Computed values

When In2AgCuS4 in I-4 is calculated with revPBE0, the cell volume per atom is 23.5 Å3/atom.
We ran PET-MAD-S 1.6 (machine-learned potential) on VLiNa2S2Se2 in P2 and found that its polycrystalline transverse sound velocity is 1.389 km/s and its Debye temperature (elastic) is 141.4 K.